Simulation summary

1. α-Al<sub>2</sub>O<sub>3</sub>, Si–N complex (Si<sub>Al</sub>–N<sub>O</sub>), charge -1, spin 1/2, about C1 symmetry, nucleus: Si with 1 N at 1.68 Å and 2 O at 1.76 to 1.77 Å, part of the defect and with the most spin: DD-PBE0 on HSE06 geometries (remark: this charge is never the stable one; the isotropic part lacks core polarization) ²⁹Si isotropic hyperfine coupling constant -2098 MHz, b(²⁹Si) (A∥ = a + 2b) -59.9 MHz
2. H<sub>2</sub>O* + Cl* → HCl* + OH* over Mo(110) at an Cl precoverage of 5.3 per nm², supercell area of 1.12 nm²: r²SCAN+rVV10//rev-vdW-DF2 (remark: the same calculation in rev-vdW-DF2 missed its lab check on clean surfaces' barriers; the layer rearranges into a higher form than its reference, and a lower one may exist; the saddle has no imaginary mode on a rigid slab) ΔE‡ from the separately adsorbed reactants 1.20 eV